DFT results

formula  system  method  remark  result
amorphous Si3N4 with 4.3 NH2 and 4.3 NH per nm²  MoCl5 adsorbed on a full inhibitor layer of pinacolborane (bound by HBpin + H* → BC6H12O2* + H2; 1.7 per nm²), less one molecule per cell,, 1.16 nm² cell, gas at 10 Pa  transition-state theory on r2SCAN+rVV10  not checked against measurements; one patch of a glass that a learned potential made; the slab has a lower form; with estimated vibrations  log10 of the fractional coverage of physisorbed or chemisorbed intact molecules in equilibrium with the gas at 400 °C, not counting reactions -3.9
Si(100)-(2×1), with one F on each dimer atom  etch step (*Si)2(*SiF)Si• + PF5(g) → (*Si)2(*SiF)SiF + PF4(g) (the dangling bond taking F from PF5), 1.18 nm² cell  rev-vdW-DF2//r2SCAN+rVV10  not checked against measurements  reaction energy ΔE = E(separated products) − E(separated reactants) -0.27 eV
amorphous InGaZnO₄ cooled from the melt at 3 K/ps  Zn atom (neighbours O at 1.91, 2.00 and 2.03 Å; nearest metal Zn at 2.90 Å; 2.0 Å from the defect) at an O vacancy (charge +1; the missing O was bonded to 2 Ga and 2 Zn; nearest metals Ga at 1.8 Å, Zn at 2.0 Å, Zn at 2.3 Å, Ga at 2.4 Å and Ga at 3.6 Å)  r²SCAN  not checked against measurements; a learned potential made the glass; the isotropic part lacks core polarization; this form is never the stable one in HSE06  ⁶⁷Zn Fermi contact coupling constant 77.8 MHz; zinc-67 principal hyperfine parameter A of smallest magnitude 68.7 MHz; principal ⁶⁷Zn hyperfine coupling constant of intermediate magnitude 73.6 MHz; ⁶⁷Zn HFC tensor principal value of greatest magnitude 91.1 MHz
gas-phase ion-pair formation e⁻ + Te(SiMe3)Cl → Te(SiMe3)⁺ + Cl⁻ + e⁻  -  ωB97M-V//ωB97X-D3(BJ)  not checked against measurements  0 K thermochemical threshold energy 6.93 eV